r2SCAN gives Zr6PtSb2 (zirconium platinum antimonide) (space group P-62m, #189) (biaxial ε∥ = +3.6%, (11-20) plane) a volume of 23 Å³/atom.
r2SCAN gives W2InGaO8 (tungsten indium gallium oxide) (space group Imm2, #44) (at p = 6 GPa) a volume of 11 Å³/atom.
GFN1-xTB (tight binding) predicts that Sn2GeSi (space group P-4m2, #115) (biaxial ε∥ = -1.5%, (001) plane) has a volume of 28 Å³/atom.
PBEsol predicts that MoRu4Co intermetallic (space group R3, #146) (biaxial ε∥ = +1.6%, (0001) plane) has a volume of 13 Å³/atom.